transition-state theory on rev-vdW-DF2//r2SCAN+rVV10 predicts that the reaction SiH3CH3(g) → SiH2CH3* + H* (dissociative adsorption) at neighbouring atoms of two dimers in one row (bare Si and bare Si) on clean Si(001)-(2×1) (2.36 nm² cell) (remark: r2SCAN+rVV10 missed its lab check on barriers; a state with two lone dangling bonds may have a lower, spin-polarized form) has a log rate (base 10, s⁻¹ per free site) with the gas at 1 Torr as the initial state, at 400 °C of 2.2, a log rate (base 10, s⁻¹ per free site) with the gas at 1 Torr as the initial state, at 600 °C of 2.2, a log rate (base 10, s⁻¹ per free site) with the gas at 1 Torr as the initial state, at 800 °C of 2.2, a log rate (base 10, s⁻¹ per free site) with the gas at 1 Torr as the initial state, at 1000 °C of 2.3, a base-10 logarithm of the rate constant (s⁻¹) at 400 °C, with the adsorbed state as the initial state of 9.1 and a base-10 logarithm of the rate constant (s⁻¹) at 600 °C, with the adsorbed state as the initial state of 9.9.

PBEsol ΔSCF on r2SCAN+rVV10 geometries predicts that an O atom (in C3H8AlO2; bonded to H and Al) of the adsorbed product of the step O-AlMe(OiPr)* + H2O → O-Al(OH)(OiPr)* + CH4 (earlier: AlMe2(OiPr) monomer binds at O-H and loses Me as CH4) on low-cristobalite SiO2 (101) facet terminated by single silanols at 4.9/nm² (coverage 0.61 per nm²) (remark: not checked against measurements; the product may have lower forms) has a XPS chemical shift of O 1s vs. O bonded to 2 H in H2O(g) of -2.60 eV.

ωB97M-V without VV10//ωB97X-D3(BJ) gives gaseous Hf(NEt2)2 (name: bis(diethylamido)hafnium) (remark: not checked against measurements) a mean electronic polarisability at zero frequency of 29.4 Å³.

DFT (LDA) gives La-doped rocksalt Al0.75Sc0.25N with 8.33% of the cation sites substituted (stress-free, one quasi-random Al32Sc12La4N48 cell) (remark: the same calculation in r2SCAN+rVV10 missed its lab check) an energy above the wurtzite phase of 187.3 meV per formula unit.

DFT (r2SCAN) predicts that a Zn atom (bonded to 5 O at 1.88 to 2.45 Å) in amorphous 3:1:2 indium-gallium-zinc oxide (defect-free, quenched sample 4) (remark: such values missed their lab check; a learned potential made the glass) has a ⁶⁷Zn NMR quadrupolar coupling parameter C_Q of -22.5 MHz and a quadrupole asymmetry parameter η of 0.35.

LAK on r2SCAN geometries predicts that an O atom (neighbours Zn at 1.88 Å (which has 4 O), Zn at 1.98 Å (4 O), Ga at 2.09 Å (4 O), Zn at 2.10 Å (4 O); 3.03 Å from the defect) at an O vacancy (charge +1; the missing O was bonded to 1 Ga and 3 Zn; nearest metals Ga at 1.9 Å, Zn at 2.2 Å, Zn at 2.3 Å, Zn at 2.5 Å and Zn at 3.5 Å) in a-Ga-Zn-O (cation ratio Ga:Zn = 1:2) (remark: not checked against measurements; a learned potential made the glass; it may ionize in a larger cell; this form is never the stable one in HSE06) has an oxygen-17 isotropic hyperfine coupling (HFC) of -90.0 MHz, a ¹⁷O HFC tensor principal value of least magnitude of -82.0 MHz, a principal ¹⁷O hyperfine coupling constant of intermediate magnitude of -82.0 MHz and a ¹⁷O hyperfine principal value (largest in magnitude) of -106 MHz.

scalar-relativistic LDA gives the H + Fe system (two neutral atoms in free space) (lowest electronic state found, relative to the separate atoms) (remark: not checked against measurements) an interatomic potential energy U(r) at r = 1.2 Å of -1.846 eV and an interatomic potential energy U(r) at r = 1.3 Å of -2.485 eV.

r2SCAN+rVV10 predicts that one CH4 molecule in Si28B6P4O75 model of BPSG with three B and two P for every 14 Si (at one cell's lowest site, centred 2.91 Å from the nearest atom of the undisturbed glass, closest contact H to O 2.40 Å, at rest) (remark: the glass is a bond-switching model) has an ω_harm of the guest (7th highest mode, fixed host) of 1320 1/cm, an ω_harm of the guest (8th highest mode, fixed host) of 1310 1/cm, an ω_harm of the guest (9th highest mode, fixed host) of 1300 1/cm, an ω_harm of the guest (10th highest mode, fixed host) of 210 1/cm, an ω_harm of the guest (11th highest mode, fixed host) of 160 1/cm and an ω_harm of the guest (12th highest mode, fixed host) of 130 1/cm.